Q: What does GW (G₀W₀@r²SCAN) give for K4CuAgSbBi (space group Cm) (uniaxially strained by +1.5% along [001])?
A: The calculated smallest direct gap is 1.938 eV.

Q: What does AM05 give for 2H-AlCuO2 (under biaxial strain of +1% in the (10-10) plane)?
A: The electron effective mass is 0.62 m_e.

Task: estimate the PBEsol result for Ti2PbBaO6 (space group Cm) (remark: doubtful: it relaxed to a cell whose proportions differ from the given one's by over 8%).
Answer: calculated smallest direct gap 2.396 eV

Task: estimate the HLE16 result for GaCuOS (space group P21/c).
Answer: onset of strong absorption (10 per μm) 3.212 eV, reflectance at 589 nm 15.31 %, refractive index at 589 nm 2.279, extinction coefficient at 589 nm 0.109, refractive index at 193 nm 2.179 and extinction coefficient at 193 nm 0.907